Formula  Symmetry  Functional  Shear modulus (VRH average) [GPa]  E_VRH [GPa]  C11 [GPa]  C12 [GPa]  C13 [GPa]  C33 [GPa]
CdInSbSe  R3m  GGA-PBEsol  17.93  47.52  74.01  33.05  28.85  78.49